DFT results

WTa3N2 (Imm2) / r²SCAN / density of states within about 0.2 eV of the Fermi energy: 0.369 states/eV per atom
Ga$_{2}$SSe (R3m) / PBE+D3(BJ) / mass per unit volume: 4.488 g/cm³ / average distance from each atom to its closest neighbor: 2.419 Å / cell length a: 3.696 Å / mean bond length between the Ga site and its 4 nearest neighbours: 2.429 Å
Ba2FeTaO6 (P4/mmm), -4.5% uniaxial strain along [110], other dimensions held / PBEsol (remark: not the ground state) / magnetization M: 0.37 μ_B/atom
Al4PN3 (P-43m) / r²SCAN / atomic volume: 12.6 Å³/atom
CdS (cadmium sulfide) (P6$_{3}$mc), +0.5% equibiaxial strain in (10-10) / PBEsol / m$_{h}$* (harmonic average over directions): 0.296 m₀ / E$_{strain}$: 0.211 meV per atom / mean biaxial stress (tension positive): 0.422 GPa [observed: unstrained CdS (wurtzite, P63mc): hole mass 0.8 m_e]
SiO$_{2}$ (silica) (Ama2), +1% equibiaxial strain in (100) / LDA / m$_{h}$* (harmonic average over directions): 3.588 m₀
Si$_{4}$TiZr (F222), +1.6% strain applied along the [010] axis / PBE / cell length a: 4.962 Å / lattice constant b: 8.648 Å / lattice parameter c: 8.788 Å / mass per unit volume: 4.429 g/cm³ / average distance from each atom to its closest neighbor: 2.607 Å / shortest Ti–neighbor distance in the first coordination shell: 2.638 Å
Sr$_{2}$FeNbO$_{6}$ (strontium iron niobate) (P4/mmm) / PBE+rVV10L / magnetization M: 0.37 μ_B/atom